At the r2SCAN with a full core hole level, an O atom (neighbours Zn at 1.93 Å (which has 4 O), Zn at 2.03 Å (4 O), Zn at 2.05 Å (4 O), In at 2.22 Å (6 O)) in a-InZnO (In:Zn = 2:1) (defect-free quenched configuration #1, spectral broadening 1 eV, measured ZnO peak used as the energy calibration standard) (remark: not checked against measurements; a learned potential made the glass) shows a peak cross-section of the O K-edge absorption (1st of 3 peaks) of 1.18 Mb, a peak cross-section of the O K-edge absorption (2nd of 3 peaks) of 0.50 Mb and a peak cross-section of the O K-edge absorption (3rd of 3 peaks) of 0.40 Mb.
According to LAK with a full core hole on r2SCAN geometries, an O atom (neighbours Zn at 1.94 Å (which has 4 O), Zn at 1.95 Å (5 O), In at 2.08 Å (6 O), In at 2.45 Å (6 O)) in a-InGaZnO (In:Ga:Zn = 3:1:1) (defect-free quenched configuration #6, spectral broadening 1 eV, measured ZnO peak used as the energy calibration standard) (remark: not checked against measurements; a learned potential made the glass) has a peak cross-section of the O K-edge absorption (1st of 4 peaks) of 0.82 Mb, a peak cross-section of the O K-edge absorption (2nd of 4 peaks) of 0.75 Mb, a peak cross-section of the O K-edge absorption (3rd of 4 peaks) of 0.70 Mb and a peak cross-section of the O K-edge absorption (4th of 4 peaks) of 0.62 Mb.
At the LAK with a full core hole on r2SCAN geometries level, an O atom (neighbours Ga at 1.81 Å (which has 4 O), Ga at 1.82 Å (4 O)) in amorphous In-Ga-Zn oxide (In:Ga:Zn = 1:3:2) (defect-free, quenched sample 5, 1 eV broadening, energy scale calibrated to ZnO's measured peak) (remark: not checked against measurements; a learned potential made the glass) shows a peak cross-section of the O K-edge absorption (1st of 3 peaks) of 0.95 Mb, a peak cross-section of the O K-edge absorption (2nd of 3 peaks) of 0.40 Mb and a peak cross-section of the O K-edge absorption (3rd of 3 peaks) of 0.38 Mb.
At the LAK with a full core hole on r2SCAN geometries level, an O atom (neighbours Ga at 1.86 Å (which has 4 O), Ga at 1.94 Å (6 O), In at 2.13 Å (6 O)) in a-InGaO (In:Ga = 1:5) (defect-free quenched configuration #8, spectral broadening 1 eV, measured ZnO peak used as the energy calibration standard) (remark: not checked against measurements; a learned potential made the glass) shows a peak cross-section of the O K-edge absorption (1st of 3 peaks) of 0.81 Mb, a peak cross-section of the O K-edge absorption (2nd of 3 peaks) of 1.13 Mb and a peak cross-section of the O K-edge absorption (3rd of 3 peaks) of 0.36 Mb.
At the LAK with a full core hole on r2SCAN geometries level, an O atom (neighbours Ga at 1.85 Å (which has 4 O), Zn at 2.06 Å (3 O), In at 2.12 Å (5 O), Zn at 2.16 Å (4 O); 2.47 Å from the defect) at an O vacancy (charge 0; the missing O was bonded to 1 Ga and 2 Zn; nearest metals Ga at 1.4 Å, Zn at 1.5 Å, Zn at 2.1 Å, Zn at 3.1 Å and In at 3.5 Å) in amorphous In-Ga-Zn oxide (In:Ga:Zn = 2:1:3) (1 eV broadening, energy scale calibrated to ZnO's measured peak) (remark: not checked against measurements; a learned potential made the glass) shows a peak cross-section of the O K-edge absorption (1st of 3 peaks) of 0.81 Mb, a peak cross-section of the O K-edge absorption (2nd of 3 peaks) of 0.87 Mb and a peak cross-section of the O K-edge absorption (3rd of 3 peaks) of 0.67 Mb.
According to r2SCAN with a full core hole, an O atom (of a hydroxyl; neighbours Ga at 1.89 Å (which has 4 O), Ga at 1.94 Å (4 O); H at 0.968 Å; 0.97 Å from the defect) at interstitial H (charge +1; as a hydroxyl; nearest metals Ga at 2.5 Å, Ga at 2.6 Å, Ga at 3.1 Å, Ga at 3.4 Å and Ga at 3.5 Å) in a-GaZnO (Ga:Zn = 5:1) (broadened by 1 eV, energy scale aligned to the experimental peak of ZnO) (remark: not checked against measurements; a learned potential made the glass) has a peak cross-section of the O K-edge absorption (1st of 4 peaks) of 2.07 Mb, a peak cross-section of the O K-edge absorption (2nd of 4 peaks) of 0.66 Mb, a peak cross-section of the O K-edge absorption (3rd of 4 peaks) of 0.54 Mb and a peak cross-section of the O K-edge absorption (4th of 4 peaks) of 0.43 Mb.
At the r2SCAN with a full core hole level, an O atom (neighbours Zn at 1.92 Å (which has 5 O), Zn at 1.93 Å (4 O), Zn at 1.95 Å (4 O), Zn at 2.06 Å (5 O)) in amorphous In-Zn oxide (In:Zn = 1:5) (defect-free, quenched sample 1, 1 eV broadening, energy scale calibrated to ZnO's measured peak) (remark: not checked against measurements; a learned potential made the glass) shows a peak cross-section of the O K-edge absorption (1st of 3 peaks) of 1.13 Mb, a peak cross-section of the O K-edge absorption (2nd of 3 peaks) of 0.75 Mb and a peak cross-section of the O K-edge absorption (3rd of 3 peaks) of 0.45 Mb.
At the r2SCAN with a full core hole level, an O atom (of a hydroxyl; neighbours Zn at 1.94 Å (which has 4 O), In at 2.06 Å (6 O); H at 0.999 Å; 1.0 Å from the defect) at interstitial H (charge +1; as a hydroxyl; nearest metals Zn at 2.3 Å, Zn at 2.5 Å, In at 2.6 Å, In at 2.9 Å and Zn at 2.9 Å) in a-InZnO (In:Zn = 1:3) (broadened by 1 eV, energy scale aligned to the experimental peak of ZnO) (remark: not checked against measurements; a learned potential made the glass; includes a lasting rearrangement of the glass) shows a peak cross-section of the O K-edge absorption (the only peak) of 1.26 Mb.
According to LAK with a full core hole on r2SCAN geometries, an O atom (of a hydroxyl; neighbours Ga at 1.90 Å (which has 4 O), Ga at 2.24 Å (5 O), Zn at 2.28 Å (4 O); H at 0.979 Å; 0.98 Å from the defect) at interstitial H (charge +1; as a hydroxyl; nearest metals Ga at 2.4 Å, Zn at 2.5 Å, Zn at 2.5 Å, Zn at 2.7 Å and Zn at 2.7 Å) in a-GaZnO (Ga:Zn = 1:2) (broadened by 1 eV, energy scale aligned to the experimental peak of ZnO) (remark: not checked against measurements; a learned potential made the glass; includes a lasting rearrangement of the glass) has a peak cross-section of the O K-edge absorption (the only peak) of 1.56 Mb.
According to r2SCAN with half a core hole, an O atom (of a hydroxyl; neighbours Ga at 1.85 Å (which has 4 O), In at 2.16 Å (5 O); H at 0.990 Å; 0.99 Å from the defect) at interstitial H (charge +1; as a hydroxyl; nearest metals Ga at 2.4 Å, Ga at 2.6 Å, In at 2.8 Å, Zn at 3.1 Å and In at 3.3 Å) in a-InGaZnO (In:Ga:Zn = 1:1:2) (broadened by 1 eV, energy scale aligned to the experimental peak of ZnO) (remark: not checked against measurements; a learned potential made the glass) has a peak cross-section of the O K-edge absorption (1st of 3 peaks) of 0.77 Mb, a peak cross-section of the O K-edge absorption (2nd of 3 peaks) of 1.28 Mb and a peak cross-section of the O K-edge absorption (3rd of 3 peaks) of 1.31 Mb.
At the LAK with a full core hole on r2SCAN geometries level, an O atom (neighbours In at 2.06 Å (which has 6 O), In at 2.12 Å (5 O), In at 2.13 Å (6 O), In at 2.18 Å (6 O)) in a-InGaZnO (In:Ga:Zn = 3:2:1) (defect-free quenched configuration #1, spectral broadening 1 eV, measured ZnO peak used as the energy calibration standard) (remark: not checked against measurements; a learned potential made the glass) shows a peak cross-section of the O K-edge absorption (1st of 2 peaks) of 1.05 Mb and a peak cross-section of the O K-edge absorption (2nd of 2 peaks) of 0.85 Mb.
According to r2SCAN with a full core hole, an O atom (of a hydroxyl; neighbours In at 2.09 Å (which has 5 O), In at 2.28 Å (6 O), In at 2.41 Å (6 O); H at 0.972 Å; 0.97 Å from the defect) at interstitial H (charge +1; as a hydroxyl; nearest metals In at 2.5 Å, In at 2.5 Å, In at 2.8 Å, In at 3.0 Å and In at 3.3 Å) in a-InGaZnO (In:Ga:Zn = 4:1:1) (broadened by 1 eV, energy scale aligned to the experimental peak of ZnO) (remark: not checked against measurements; a learned potential made the glass) has a peak cross-section of the O K-edge absorption (1st of 3 peaks) of 1.46 Mb, a peak cross-section of the O K-edge absorption (2nd of 3 peaks) of 0.74 Mb and a peak cross-section of the O K-edge absorption (3rd of 3 peaks) of 0.72 Mb.
According to r2SCAN with a full core hole, an O atom (neighbours Ga at 1.97 Å (which has 5 O), Zn at 2.06 Å (5 O), In at 2.17 Å (6 O), In at 2.20 Å (5 O)) in a-InGaZnO (In:Ga:Zn = 4:2:3) (defect-free quenched configuration #6, spectral broadening 1 eV, measured ZnO peak used as the energy calibration standard) (remark: not checked against measurements; a learned potential made the glass) has a peak cross-section of the O K-edge absorption (1st of 3 peaks) of 1.07 Mb, a peak cross-section of the O K-edge absorption (2nd of 3 peaks) of 0.76 Mb and a peak cross-section of the O K-edge absorption (3rd of 3 peaks) of 0.78 Mb.
At the r2SCAN with a full core hole level, an O atom (neighbours Ga at 1.82 Å (which has 4 O), Zn at 1.99 Å (4 O), Zn at 2.07 Å (4 O), Zn at 2.10 Å (4 O)) in a-GaZnO (Ga:Zn = 1:5) (defect-free quenched configuration #5, spectral broadening 1 eV, measured ZnO peak used as the energy calibration standard) (remark: not checked against measurements; a learned potential made the glass) shows a peak cross-section of the O K-edge absorption (1st of 3 peaks) of 1.43 Mb, a peak cross-section of the O K-edge absorption (2nd of 3 peaks) of 0.82 Mb and a peak cross-section of the O K-edge absorption (3rd of 3 peaks) of 0.45 Mb.
At the LAK with a full core hole on r2SCAN geometries level, an O atom (neighbours Zn at 1.90 Å (which has 4 O), Zn at 1.91 Å (4 O), Zn at 1.94 Å (4 O), Zn at 2.36 Å (5 O)) in amorphous In-Zn oxide (In:Zn = 1:1) (defect-free, quenched sample 5, 1 eV broadening, energy scale calibrated to ZnO's measured peak) (remark: not checked against measurements; a learned potential made the glass) shows a peak cross-section of the O K-edge absorption (1st of 4 peaks) of 1.15 Mb, a peak cross-section of the O K-edge absorption (2nd of 4 peaks) of 0.71 Mb, a peak cross-section of the O K-edge absorption (3rd of 4 peaks) of 0.51 Mb and a peak cross-section of the O K-edge absorption (4th of 4 peaks) of 0.47 Mb.
According to LAK with a full core hole on r2SCAN geometries, an O atom (neighbours In at 2.00 Å (which has 5 O), In at 2.08 Å (6 O), In at 2.11 Å (5 O)) in am-In2O3 (defect-free quenched configuration #7, spectral broadening 1 eV, measured ZnO peak used as the energy calibration standard) (remark: not checked against measurements; a learned potential made the glass) has a peak cross-section of the O K-edge absorption (1st of 3 peaks) of 0.70 Mb, a peak cross-section of the O K-edge absorption (2nd of 3 peaks) of 0.92 Mb and a peak cross-section of the O K-edge absorption (3rd of 3 peaks) of 0.58 Mb.